Computed values

At the DFT-HSE06 level, Fr4 K1 P4 [Cm] shows a calculated band gap of 0.55 eV.

At the DFT-r2SCAN level, Al1 Au1 Ni1 Zr1 [P6₃mc] shows a net magnetic moment of 0.06 μB/atom.